Simulation summary

[DFT (r2SCAN)] Hf2PtAu [P21/m]: density of states within about 0.2 eV of the Fermi level = 0.547 states/eV per atom
[DFT (r2SCAN)] orthorhombic Rh-In compound Rh3In [Pmmn]: density of states within about 0.2 eV of the Fermi level = 0.984 states/eV per atom
[HISS] tetragonal Nb-Pt compound Nb2Pt [I4/mcm], (101) face, d_slab = 8.0 Å: density of states within about 0.2 eV of the Fermi level = 0.682 states/eV per atom
[hybrid DFT (HSE06)] rhombohedral Zr-Pd-Al compound ZrPd4Al3 [R-3m], (10-10) face, d_slab = 5.0 Å: density of states within about 0.2 eV of the Fermi level = 0.296 states/eV per atom
[DFT (r2SCAN)] monoclinic BaPt2AsSb [P21/m], (010) face, d_slab = 6.9 Å (remark: doubtful: the cell's symmetry or starting geometry may have kept it from a lower structure): density of states within about 0.2 eV of the Fermi level = 0.608 states/eV per atom
[DFT (r2SCAN)] MnFeAl [P4/nmm], (110) surface, 7.9 Å film (remark: doubtful: the cell isn't fully relaxed): density of states within about 0.2 eV of the Fermi level = 0.529 states/eV per atom, spin polarisation near the Fermi level = -29.08 %, largest spin moment on one atom = 3.780 μB
[HISS] hexagonal Ru-Co-Ni compound RuCoNi2 [P-6m2], (11-20) face, d_slab = 6.4 Å (remark: doubtful: the run may have ended in a false, metastable or unconverged electronic or spin state): density of states within about 0.2 eV of the Fermi level = 0.250 states/eV per atom, spin polarisation near the Fermi level = 24.88 %, largest spin moment on one atom = 2.268 μB
[vdW-DF-C09] YScIr [P-62m], (10-10) surface, 12.2 Å film: density of states within about 0.2 eV of the Fermi level = 0.985 states/eV per atom
[hybrid DFT (HSE06)] monoclinic Pt-Cu compound Pt5Cu7 [C2/m], (010) face, d_slab = 4.0 Å: density of states within about 0.2 eV of the Fermi level = 0.438 states/eV per atom
[hybrid DFT (HSE06)] tetragonal Y-Ni-Zn compound Y3Ni2Zn [P4/mmm]: density of states within about 0.2 eV of the Fermi level = 0.589 states/eV per atom
[DFT (r2SCAN)] CaCu2Al2 [P4/nmm] (remark: doubtful): density of states within about 0.2 eV of the Fermi level = 0.409 states/eV per atom
[hybrid DFT (HSE06)] tetragonal Rh-Ni-Cu compound RhNi4Cu4 [I4/mmm], (001) face, d_slab = 5.3 Å: density of states within about 0.2 eV of the Fermi level = 0.159 states/eV per atom, spin polarisation near the Fermi level = 13.37 %, largest spin moment on one atom = 0.956 μB
[DFT (r2SCAN)] tetragonal V-Ru-Ir compound V4Ru4Ir5 [I4/m], (100) face, d_slab = 9.7 Å: density of states within about 0.2 eV of the Fermi level = 0.964 states/eV per atom
[DFT (PBEsol)] MoPd3 [I4/mmm], (100) surface, 7.7 Å film: density of states within about 0.2 eV of the Fermi level = 1.032 states/eV per atom
[HSE03] trigonal Pt-Ni-Cu-Al compound Pt2NiCuAl6 [P3m1], (11-20) face, d_slab = 8.3 Å: density of states within about 0.2 eV of the Fermi level = 0.308 states/eV per atom
[DFT-LDA] Ni-Al compound NiAl2, (100)-oriented film, ~8 Å thick ({100} of the parent tetragonal lattice), outermost Al replaced by In (remark: doubtful): density of states within about 0.2 eV of the Fermi level = 0.370 states/eV per atom
[vdW-DF-cx] tetragonal Mg-Ag-Zn compound Mg4Ag5Zn [P4/mmm], (110) face, d_slab = 9.2 Å (remark: doubtful): density of states within about 0.2 eV of the Fermi level = 0.353 states/eV per atom
[DFT (r2SCAN)] cubic Ti-Mn-Rh-Co compound TiMnRhCo [F-43m], (110) face, d_slab = 8.4 Å (remark: doubtful): density of states within about 0.2 eV of the Fermi level = 0.597 states/eV per atom, spin polarisation near the Fermi level = -19.54 %, largest spin moment on one atom = 3.936 μB
[HSEsol] triclinic Ag-Zn-Al compound Ag3Zn4Al4 [P-1], (100) face, d_slab = 9.4 Å: density of states within about 0.2 eV of the Fermi level = 0.279 states/eV per atom
[MVS] orthorhombic Ta-Nb-Ni compound TaNbNi [Fddd], (010) face, d_slab = 6.3 Å: density of states within about 0.2 eV of the Fermi level = 1.105 states/eV per atom
[r2SCAN+rVV10] tetragonal Co-Cu compound Co2Cu5 [I4/mmm], (101) face, d_slab = 10.0 Å: density of states within about 0.2 eV of the Fermi level = 0.460 states/eV per atom, spin polarisation near the Fermi level = -33.90 %, largest spin moment on one atom = 2.094 μB
[DFT (r2SCAN)] tetragonal Ni-Cu compound Ni8Cu [I4/mmm], (110) face, d_slab = 5.2 Å: density of states within about 0.2 eV of the Fermi level = 1.189 states/eV per atom, spin polarisation near the Fermi level = -77.80 %, largest spin moment on one atom = 0.863 μB
[hybrid DFT (HSE06)] cubic Sc-Ir-Co-In compound ScIrCoIn [F-43m], (110) face, d_slab = 4.4 Å (remark: doubtful): density of states within about 0.2 eV of the Fermi level = 0.479 states/eV per atom
[optB88-vdW] hexagonal Lu-Ag-Sn compound LuAgSn [P63mc], (11-20) face, d_slab = 9.2 Å: density of states within about 0.2 eV of the Fermi level = 0.271 states/eV per atom
[hybrid DFT (HSE06)] CrB-type VB [Cmcm], (100) surface, 4.5 Å film: density of states within about 0.2 eV of the Fermi level = 0.385 states/eV per atom
[MS-PBEl] Ta2Rh2In, (001) film, about 8 Å thick (on the ordered crystal's own axes): density of states within about 0.2 eV of the Fermi level = 1.076 states/eV per atom
[DFT (PBEsol)] monoclinic Au-Zn-Sn compound Au8Zn2Sn [C2/m], (110) face, d_slab = 7.7 Å: density of states within about 0.2 eV of the Fermi level = 0.321 states/eV per atom
[hybrid DFT (HSE06)] orthorhombic Sc3Si (scandium silicide) [Pnma], (100) face, d_slab = 10.7 Å: density of states within about 0.2 eV of the Fermi level = 0.733 states/eV per atom
[hybrid DFT (HSE06)] Mg4ZnIn5 [P4/mmm], (110) surface, 6.7 Å film (remark: doubtful): density of states within about 0.2 eV of the Fermi level = 0.418 states/eV per atom
[hybrid DFT (HSE06)] Nb8In [I4/mmm], (100) surface, 9.8 Å film: density of states within about 0.2 eV of the Fermi level = 0.868 states/eV per atom
[MVS] PtPd3P [C2/m], (110) surface, 10.6 Å film: density of states within about 0.2 eV of the Fermi level = 0.478 states/eV per atom
[MS-B86bl] tetragonal Hf-Mn compound Hf4Mn [I4/m], (110) face, d_slab = 10.9 Å: density of states within about 0.2 eV of the Fermi level = 1.175 states/eV per atom